DFT results

Mg-doped anatase TiO₂ (1 Mg substituting for Ti and 1 interstitial Mg per 8 formula units), minimum-energy configuration among those examined, symmetry P1, at zero applied stress, ideal anatase axes ordered a ≤ b
functional: PBEsol on r²SCAN+rVV10 geometries
remark: not checked against measurements
mean Z*aa(O): -2.94 e
average Born effective charge of O along the b axis: -2.78 e
avg. O Born effective charge (BEC, cc component): -2.62 e

α-quartz silicon(IV) oxide, Pd at the Si position, total magnetic moment 2 μB for q = 0 and 1 μB for q = -1, metastable configuration at q = 0
functional: HISS
remark: a lower state was found; such values missed their lab check
energy released on relaxing charge state 0 from the equilibrium geometry of charge state -1 to its own: 1.05 eV
Huang–Rhys factor S for relaxation in charge state 0 from the geometry of charge state -1: 38
ħΩ (charge 0, 0/-1 configuration coordinate): 20 meV
energy released on relaxing charge state -1 from the equilibrium geometry of charge state 0 to its own: 1.11 eV
Huang–Rhys factor S for relaxation in charge state -1 from the geometry of charge state 0: 36
ħΩ (charge -1, 0/-1 configuration coordinate): 23 meV

Si0.5Ge0.5(100)-(2×1), with one H on each dimer atom, reaction Si-H* + GaMe3 → Si-GaMe2* + CH4 (ligand exchange on a hydrogen-ended surface), 1.22 nm² cell
functional: r²SCAN+rVV10
remark: one random arrangement of the alloy
Ga-Si bond length of the newly formed bond in the product: 2.40 angstrom

Al₀.₇₅Sc₀.₂₅N in the wurtzite structure with 2.08% of its cations and 2.08% of its nitrogen atoms removed to form compensating vacancies, unstressed, disorder represented by a single Al₃₅Sc₁₂N₄₇ quasirandom cell
functional: DFT-LDA
clamped static relative permittivity perpendicular to the c axis: 9.56
ε33^S (static): 13.86